Simulation summary

crystal & system & functional & remark & log10 of the fractional coverage of physisorbed or chemisorbed intact molecules in equilibrium with the gas at 250 °C, not counting reactions \\
\hline
amorphous SiO2 film surface with an areal OH density of 4.1/nm² & tetrakis(dimethylamido)titanium adsorbed on a full inhibitor layer of acetic acid (bound by AcOH + OH* → C2H3O2* + H2O; 3.4 per nm²), less one molecule per cell,, 1.45 nm² periodic slab, gas held at 10 Pa & transition-state theory on ωB97M-V//r2SCAN+rVV10 & not checked against measurements; one patch of a glass that a learned potential made; the slab has a lower form; with estimated vibrations & -7.3 \\